| compound | case | theory | remark | result |
|---|---|---|---|---|
| Al(N(CH3)2)3I* → Al(N(CH3)2)3* + I* on the Al-terminated Al3Ta(110) surface | - | optB88-vdW//rev-vdW-DF2 | this method puts whole depositions too far uphill | ΔE of reaction with adsorbates at infinite separation -0.53 eV |
| reaction RuO(hfac)* → Ru(hfac)* + O* on Ru(0001) | hfac: hexafluoroacetylacetonate | optB88-vdW//rev-vdW-DF2 | this method puts whole depositions too far uphill | ΔE of reaction with adsorbates at infinite separation -0.27 eV |
| rearrangement of adsorbed Ta(NH)I4 to adsorbed Ta(HI)NI3 on the N-terminated (10-11) surface of ε-TaN | - | r²SCAN+rVV10//rev-vdW-DF2 | this method puts whole depositions too far uphill | ΔE of reaction with adsorbates at infinite separation 2.33 eV |
| H-elimination step cyclo[CH(CH3)CH2CH2CH2CH2]* → cyclo[C(CH3)CH2CH2CH2CH2]* + H* on an Ir(211) slab | - | rev-vdW-DF2 | not checked against measurements | ΔE of reaction with adsorbates at infinite separation -0.68 eV |
| bare TiN(100) slab | reaction MoO2Cl2 → MoO2Cl* + Cl* at a full inhibitor layer of hexanethiol (bound by HexSH → C6H13S* + ½ H2; 5.6 per nm²), in-plane cell area 1.78 nm² | r²SCAN+rVV10 | not checked against measurements; other bonds change too; the inhibitors move aside, over an unknown barrier | ΔE, separated reactants → adsorbed products -1.57 eV |
| SiOCN glass (H atomic fraction 11%, model stoichiometry Si40O40N18C10H14) | reaction Si-O + H2O → Si-OH + H-O of one molecule with one Si-O bond, single typical site: bond length 1.62 Å, Si under attack with 3 O and 1 N neighbors, departing O with 2 Si neighbors and a bond angle of 120° | r²SCAN+rVV10 | this method missed its lab check on reaction energies; the glass is a bond-switching model; the attacked bond doesn't fully break | net reaction energy E_rxn (reference: molecule in vacuum and empty glass matrix, negative values favorable) 0.93 eV |
| reaction CHCHCCHO* + O* → CHCHCCO* + OH* on the Cu(111) surface | - | rev-vdW-DF2 | not checked against measurements | ΔE of reaction with adsorbates at infinite separation -0.19 eV |
| otherwise unpassivated Si(001)-(2×1) | reaction SiHCl* → SiH* + Cl* (decomposition of an adsorbed fragment; the group's Cl moves to a surface Si atom that is two bonds from its site) bridging the two atoms of one dimer (Si and Si), in-plane supercell area 2.36 nm² | HSE06-D3(BJ)//r²SCAN+rVV10 | not checked against measurements | E_rxn 0.12 eV |
| elementary step MoOCl3* + * → MoCl3* + O* on Mo(110) | - | RPBE//rev-vdW-DF2 | this method puts whole depositions too far uphill | ΔE of reaction with adsorbates at infinite separation -0.21 eV |
| amorphous Si3N4 with 4.3 NH2 and 4.3 NH per nm², carrying the product of Ru(dmbd)(CO)3 → Ru(dmbd)(CO)2* + CO | reaction Ru(dmbd)(CO)2* + H2 → RuH(CO)2(dmbd·H)*, in-plane cell area 1.16 nm² | r²SCAN+rVV10 | not checked against measurements; its edge-sharing tetrahedra may be unusually reactive; one patch of a glass that a learned potential made; the slab has a lower form | ΔE, separated reactants → adsorbed products 0.07 eV |
| dissociation of adsorbed B2 into 2 adsorbed B atoms on Al/Rh-terminated RhAl(110) | - | optB88-vdW//rev-vdW-DF2 | not checked against measurements | ΔE of reaction with adsorbates at infinite separation -0.41 eV |
| transfer of the CH3NC(CH3)NCH2 ligand from adsorbed Rh(CH3NC(CH3)NCH2) to the Rh(111) surface, giving Rh* and CH3NC(CH3)NCH2* | - | optB88-vdW//rev-vdW-DF2 | this method puts whole depositions too far uphill | ΔE of reaction with adsorbates at infinite separation -0.04 eV |
| the reaction CHNH* → HCN* + H* on Sc/Si-terminated ScSi(010) (axes c < a < b) | - | optB88-vdW//rev-vdW-DF2 | not checked against measurements | ΔE of reaction with adsorbates at infinite separation -0.11 eV |
| CH3O* → HCHO* + H* on the Si-terminated tetragonal MoSi2(112) surface | - | r²SCAN+rVV10//rev-vdW-DF2 | not checked against measurements | ΔE of reaction with adsorbates at infinite separation 0.31 eV |
| reaction HiPr-amd* → iPr-amd* + H* on Si-terminated CoSi2(111) | HiPr-amd: N,N'-diisopropylacetamidine, iPr-amd: N,N'-diisopropylacetamidinate | rev-vdW-DF2 | not checked against measurements | ΔE of reaction with adsorbates at infinite separation -0.23 eV |
| reaction CH3N(C)CH2C* + O* → CH3N(C)CHC* + OH* on the Ni(111) surface | - | optB88-vdW//rev-vdW-DF2 | not checked against measurements | ΔE of reaction with adsorbates at infinite separation 0.20 eV |
| reaction Mo((CH3)3CN)(NH2)* → Mo((CH3)3CNH)(NH)* on Mo/N-terminated β-Mo2N(001) | - | rev-vdW-DF2 | this method puts whole depositions too far uphill; the program warned about an electronic state | ΔE of reaction with adsorbates at infinite separation 0.43 eV |
| elementary step SiF2I2* + * → SiF2I* + I* on NiSi2(111) with Si termination | - | RPBE//rev-vdW-DF2 | not checked against measurements | ΔE of reaction with adsorbates at infinite separation -0.96 eV |
| the reaction WO(N(CH3)2)* → WO* + N(CH3)2* on W(110) | - | optB88-vdW//rev-vdW-DF2 | this method puts whole depositions too far uphill | ΔE of reaction with adsorbates at infinite separation 0.85 eV |
| hydrogenated amorphous silicon carbide (a-SiC:H, 42 at.% H, Si40C44H60 cell) | reaction Si-CH3 + H2 → Si-H + CH4 of one molecule with one Si-CH3 bond, lowest among the bonds of this kind examined | r²SCAN+rVV10 | this method missed its lab check on reaction energies; the glass is a bond-switching model | E(reacted glass) + E(gas-phase by-product) − E(pristine glass) − E(gas-phase reactant) -0.50 eV |
| H-terminated Ge(110) (one H per surface Ge atom) | etch step (*Ge)(*GeH)2GeH + HCl(g) → (*Ge)(*GeH)2GeCl + H2(g) (HCl replacing H), A_cell = 1.36 nm² | r²SCAN+rVV10 | not checked against measurements; a state may be no true minimum | energy of reaction from infinitely separated reactants to surface-bound products prior to desorption -0.75 eV; desorption energy of the gas-phase product 0.02 eV |
| BPSG dielectric containing three boron and two phosphorus atoms per 14 silicon atoms (represented by Si28B6P4O75) | reaction P=O + NH3 → P(NH2)-OH of one molecule with one P=O bond, lowest among the bonds of this kind examined | rev-vdW-DF2 on r²SCAN+rVV10 geometries | the same calculation in r2SCAN+rVV10 missed its lab check on reaction energies; the glass is a bond-switching model | net reaction energy E_rxn (reference: molecule in vacuum and empty glass matrix, negative values favorable) -0.14 eV |
| hydrogenated amorphous silicon carbon nitride (SiCN:H) with 39 at.% H (model composition Si36N22C28H54) | reaction Si-H + HBr → Si-Br + H2 of one molecule with one Si-H bond, attack at Si bearing 1 H and 3 N, leaving H attached to 1 Si, at one 1.49 Å bond selected for a low-energy product | r²SCAN+rVV10 | this method missed its lab check on reaction energies; the glass is a bond-switching model | E(reacted glass) + E(gas-phase by-product) − E(pristine glass) − E(gas-phase reactant) -1.20 eV |
| bond-breaking step that turns adsorbed CH3F into adsorbed CH3 plus fluorine adatom on Ni/Si-terminated NiSi(111) | - | rev-vdW-DF2 | not checked against measurements | ΔE of reaction with adsorbates at infinite separation -3.09 eV |